Computed values

Formula; System; Theory; Remark; Result
SiHCl3 on the Si/Ti-terminated C54 TiSi2(131) surface (a < b < c setting); -; optB88-vdW//rev-vdW-DF2; the same calculation in rev-vdW-DF2 missed its lab check; "surface binding energy of the adsorbate, Eb (negative if bound) -1.03 eV; formation energy referenced to gas-phase HCl, SiH4 and H2 -3.53 eV"
SiI3CH3 adsorbed on Si-terminated PtSi(011) (axes b < a < c); -; RPBE//rev-vdW-DF2; the same calculation in rev-vdW-DF2 missed its lab check; "surface binding energy of the adsorbate, Eb (negative if bound) 0.33 eV; reaction energy of formation from gaseous CH4, SiH4, HI and H2 -1.26 eV"
Ti(NMe2)4 adsorbed on Si0.5Ge0.5(100)-(2×1), with one H on each dimer atom; coverage 0.82 per nm², intact; RPBE-D3//r2SCAN+rVV10; "not checked against measurements; one random arrangement of the alloy"; adsorption energy, negative when adsorption is favourable -0.63 eV
Al(C2H5)3 adsorbed on Al-terminated RuAl(100) precovered with 14.9 Al per nm²; 1.07 nm² cell; RPBE//rev-vdW-DF2; "the same calculation in rev-vdW-DF2 missed its lab check on clean surfaces; an adsorbed state may be short-lived; the layer is metastable"; "surface binding energy of the adsorbate, Eb (negative if bound) -0.11 eV; change in E_ads with respect to the pristine surface (positive = less strongly bound) 0.19 eV"
SiBr3Cl adsorbed on Si-terminated TaSi2(10-12); -; RPBE//rev-vdW-DF2; the same calculation in rev-vdW-DF2 missed its lab check; "surface binding energy of the adsorbate, Eb (negative if bound) 0.27 eV; reaction energy of formation from gaseous HCl, SiH4, HBr and H2 -2.39 eV"
Ni(PF3)4 adsorbed on hydroxylated α-Al2O3(0001), with 15.3 bridging OH per nm²; coverage 0.73 per nm², intact; RPBE-D3//r2SCAN+rVV10; not checked against measurements; adsorption energy, negative when adsorption is favourable -0.68 eV
MoOBr4/Mo(321) adsorption system; -; optB88-vdW//rev-vdW-DF2; "the same calculation in rev-vdW-DF2 missed its lab check; some starts fell apart, so it may be short-lived"; "surface binding energy of the adsorbate, Eb (negative if bound) -6.51 eV; formation energy ΔEf with respect to solid molybdenum and gaseous HBr, H2O and H2 -7.92 eV"
Ru(acac)2(CO)2 adsorbed on Ru(0001) precovered with 5.7 NH per nm²; 1.59 nm² cell, acac: acetylacetonate; r2SCAN+rVV10//rev-vdW-DF2; the same calculation in rev-vdW-DF2 missed its lab check on clean surfaces; "surface binding energy of the adsorbate, Eb (negative if bound) -2.83 eV; change in E_ads with respect to the pristine surface (positive = less strongly bound) 0.87 eV"